Q: What does r2SCAN+rVV10 give for a-Hf$_{0.41}$Zr$_{0.39}$Al$_{0.2}$O$_{1.9}$ (remark: a learned potential made the glass)?
A: The mean Born charge (Al) is 3.04 e, the mean Born charge (Hf) is 4.97 e, the mean Born charge (O) is -2.42 e and the mean Born charge (Zr) is 5.03 e.

Task: estimate the r2SCAN+rVV10 result for amorphous In64Sn24Ga12 oxide (remark: a learned potential made the glass).
Answer: Cahill-Pohl minimum thermal conductivity at 300 K 0.91 W/(m K), Cahill-Pohl minimum thermal conductivity at high temperature 1.0 W/(m K), longitudinal speed of sound 5.01 km/s and transverse speed of sound 2.54 km/s